Calculated properties

We ran GGA-PBEsol on F_O (6-fold site) in Ca6PtO8 in No. 225 (1 in 32) and found that its lattice constant a is 9.413 Å, its mean distance from the doped site to its 6 nearest neighbours is 2.436 Å and its change in volume per atom is 0.095 %. When Fe_W in Ta3W2Ru in No. 123 (1 in 8) is calculated with optB88-vdW, the density of states within about 0.4 eV of the Fermi level is 0.589 states/eV per atom, the spin polarisation near the Fermi level is 4.81 %, the net spin moment of the cell is 0.382 μB and the largest spin moment on one atom is 0.616 μB.